Computed values

When Hf3PtSe8 [P-3m1] is calculated with r2SCAN+D3(BJ), the cell length a is 3.737 angstrom, the c lattice constant is 24.11 angstrom, the volumetric mass density is 7.756 g cm⁻³ and the mean nearest-neighbour (NN) spacing is 2.627 angstrom.

We ran r2SCAN on Cd1 Li1 P1 Se4 [I4̄] and found that its cell length a is 6.272 angstrom, its c lattice constant is 9.682 angstrom, its volumetric mass density is 4.065 g cm⁻³ and its mean nearest-neighbour (NN) spacing is 2.326 angstrom.

We ran r2SCAN on Ga1 In1 O8 W2 [Imm2] and found that its cell length a is 6.594 angstrom, its unit-cell edge length b is 6.595 angstrom, its c lattice constant is 6.250 angstrom, its volumetric mass density is 8.312 g cm⁻³, its mean nearest-neighbour (NN) spacing is 1.959 angstrom and its shortest O nearest-neighbour distance is 1.909 angstrom.

When Cd1 Pb2 Sn1 Te4 [P2/m] is calculated with r2SCAN, the cell length a is 7.777 angstrom, the unit-cell edge length b is 4.509 angstrom, the c lattice constant is 7.842 angstrom, the volumetric mass density is 7.403 g cm⁻³, the mean nearest-neighbour (NN) spacing is 3.143 angstrom and the lattice parameter β (conventional cell) is 109.5 degrees.